Computed values

| formula | symmetry | case | functional | result |
|---|---|---|---|---|
| Hf$_3$Zr$_3$Ti$_2$N$_8$ | Cm | V$_{\mathrm{N}}^{×}$ defect (next to 2 Hf, 2 Ti and 2 Zr), 48-atom cell | OFR2 | average DOS within approximately ±0.4 eV of the Fermi level 0.377 states/eV per atom |
| Au$_2$SnBi$_2$ | P2$_1$/m | (010) slab, 4.3 Å film | PBEsol | E$_{surf}$ 0.38 J/m^2 |